Simulation summary

LiCr$_{3}$O$_{8}$ in Pnnm, #58 (uniaxial strain ∥ [001]: +2%) was studied in r2SCAN (remark: not the ground state), where its net spin moment equals 0.25 Bohr magnetons per atom.
Within WC, a sheet of VSnS4 is found to have a net spin moment of 0.11 Bohr magnetons per atom.
Within LDA (VWN), a nanosheet of MnBiSbSe$_{4}$ is found to have a net spin moment of 0.71 Bohr magnetons per atom.
Within r2SCAN, Mn2PBr in P3m1 (remark: not the ground state) is found to have a net spin moment of 1.91 Bohr magnetons per atom.
TaMoIn$_{6}$ in P4/mmm, #123 ((100) plane strained biaxially by +1.5%) was studied in PBE+rVV10L, where its net spin moment equals 0.12 Bohr magnetons per atom.
Within PBE, Y$_{3}$Cr$_{13}$B$_{2}$ in P6/mmm, #191 is found to have a net spin moment of 0.00 Bohr magnetons per atom.
defect chalcopyrite MnGa$_{2}$S$_{4}$ was studied in PBEsol+U, where its net spin moment equals 0.71 Bohr magnetons per atom.
Pt3Ni3Al2 in Pmmm (+0.8% biaxial strain in the (001) plane) was studied in PBE, where its net spin moment equals 0.17 Bohr magnetons per atom.